Calculations on tetragonal Rb2NpBr2Cl4 (I4/mmm, No. 139) with r2SCAN+U yield a computed VBM–CBM gap of 2.47 eV.